alpha-quartz SiO2 (P3221), Hf on Si's site next to interstitial O, charge -1, spin 1/2, about C1 symmetry, nucleus: O with 2 Si at 1.59 to 1.61 Å, 2.61 Å from the atom with the most spin | DD-PBE0 on HSE06 geometries | isotropic part of the ¹⁷O hyperfine tensor: -11.3 MHz | ¹⁷O dipolar hyperfine coupling T (A∥ = a_iso + 2T): -2.57 MHz | ¹⁷O quadrupole coupling constant: -5.82 MHz | ∫(ρ↑ − ρ↓) dV over the atom's Voronoi cell: 0.013 electrons
c-In2O3, complex of N incorporated on the O sublattice and N incorporated on the O sublattice, charge +1, spin 1/2, about C2 symmetry, nucleus: O with 4 In at 2.16 to 2.22 Å, 3.44 Å from the atom with the most spin, mean of 2 alike | r2SCAN on HSE06 geometries (remark: in a test radical the isotropic part was over 25% off the all-electron value) | isotropic part of the ¹⁷O hyperfine tensor: 2.40 MHz | ¹⁷O dipolar hyperfine coupling T (A∥ = a_iso + 2T): 0.56 MHz